ZrO<sub>2</sub> (polar orthorhombic Pca2₁) doped with La on 6.25% of the cation sublattice and charge-balanced by vacancies on 1.56% of O sites, biaxially strained (0%) (111) film, single Zr<sub>30</sub>La<sub>2</sub>O<sub>63</sub> SQS, coherent polarization reversal through the tetragonal structure by DFT-r2SCAN (remark: the same calculation in r2SCAN+rVV10 missed its lab check; real films switch at far lower fields) -> homogeneous-switching coercive field from the path's steepest slope, forward 6.2 MV/cm, intrinsic coercive field from the maximum slope of the switching path, backward 4.2 MV/cm
clean (010)-oriented NiSi surface (Pnma convention, b shorter than a and c), C atom (bonded to 3 H and Al, and to Ni of the surface) of intact adsorbed AlMe2(OiPr), coverage = 0.44/nm2 by RPBE ΔSCF on r2SCAN+rVV10 geometries (remark: not checked against measurements; the thin slab distorts; the surface is metastable, as it has a lower form; at best metastable, as a reacted form is lower) -> ΔBE (C 1s, adsorbate-free surface WF added) vs. C bonded to 3 H and Al in the gas-phase DMAI monomer, AlMe2(OiPr) -1.31 eV
the reaction Cu(hfac)(cod)* → Cu(cyclo[CH2CH2CHCHCH2CHCHCH])(hfac)* + H* on Al-terminated θ-CuAl2(001) precovered with 3.8 CH3 per nm², 1.83 nm² cell, cod: 1,5-cyclooctadiene, hfac: hexafluoroacetylacetonate by harmonic transition-state theory on r2SCAN+rVV10//rev-vdW-DF2 (remark: the same calculation in rev-vdW-DF2 missed its lab check on clean surfaces' barriers; the surface itself rearranges; the search may have missed a lower arrangement of the layer; may be too fast, as any rise to the separated fragments isn't counted) -> log10 of the reactive sticking coefficient at 300 °C, neglecting site blocking by the layer 0.0
clean α-Al<sub>2</sub>O<sub>3</sub>(0001) surface, C atom (in C11H10Co2O5; bonded to 2 C and 2 Co) of the adsorbed product of the step CCTBA → CO* + C11H10Co2O5* (CCTBA dissociates at its Co-C bond), coverage = 0.73/nm2 by PBEsol ΔSCF on r2SCAN+rVV10 geometries (remark: not checked against measurements; the product may have lower forms) -> core-level C 1s binding-energy shift (relative to C bonded to 2 C and 2 Co in gaseous CCTBA) -0.69 eV
the reaction Si2H6* → 2 SiH3* on Ir(111) precovered with 2.5 Me-amd per nm², 1.61 nm² cell, Me-amd: N,N'-dimethylacetamidinate by harmonic transition-state theory on r2SCAN+rVV10//rev-vdW-DF2 (remark: the same calculation in rev-vdW-DF2 missed its lab check on clean surfaces' barriers; the path may rise further; any barrier to entering the layer is left out; only an estimate, as no saddle converged) -> log10 of the reactive sticking coefficient at 300 °C, neglecting site blocking by the layer -4.1
reaction Ru(EtCp)2* → Ru(EtCp)* + (EtCp)* on Al-terminated RuAl(100) precovered with 13.6 H per nm², lateral cell area: 1.61 nm² by RPBE//rev-vdW-DF2 (remark: DFT didn't follow the whole path) -> activation energy (E<sub>a</sub>) relative to the adsorbed reactant state 1.56 eV
cation–anion codoped Pca2₁ Hf<sub>0.5</sub>Zr<sub>0.5</sub>O<sub>2</sub> (La on 6.25% of cation sites, Cl on 3.12% of anion sites), fully relaxed, one Hf<sub>15</sub>Zr<sub>15</sub>La<sub>2</sub>O<sub>62</sub>Cl<sub>2</sub> special quasirandom structure (SQS), single-domain, x_1 along the long axis and x_3 along P, with P referenced to fluorite by DFT-r2SCAN (remark: not checked against measurements) -> d33 piezoelectric coefficient -2.0 pm/V, d31 piezoelectric coefficient -4.0 pm/V, d32 piezoelectric coefficient -3.3 pm/V, d15 piezoelectric coefficient -3.6 pm/V, d24 piezoelectric coefficient 8.4 pm/V, clamped-film piezoelectric coefficient d33,f along c -4.17 pm/V
fluorinated monoclinic HfO2(-111), with 18.3 F per nm², surface Hf atom (bonded to 3 O, 4 F and H; 2.2 Å below the adsorbate-free surface's top heavy atom) beside intact adsorbed SiHMe3, coverage 0.76 per nm² by HSE06 ΔSCF on r2SCAN+rVV10 geometries (remark: its lab check passed, but had no case like this; the surface is metastable, as it has a lower form; a bond of the surface opens; less sure for a transition metal in a compound) -> Hf 4f7/2 BE shift from the substrate signal 0.86 eV